Calculations on gaseous SiH3(dmp) (name: (3-dimethylaminopropyl)silane) with ωB97M-V//ωB97X-D3(BJ) (remark: not checked against measurements) yield a vertical ionization energy of 8.42 eV and an adiabatic ionisation energy to the rearranged cation of 7.71 eV.
Calculations on a two-atom system of uncharged C and Rh in free space (lowest state identified, atoms colliding head-on, vs. initial relative kinetic energy) with scalar-relativistic Hartree-Fock (remark: not checked against measurements) yield a minimum interatomic separation R_min in a collision at 1000 eV of 0.4058 Å and a minimum interatomic separation R_min in a collision at 3000 eV of 0.2619 Å.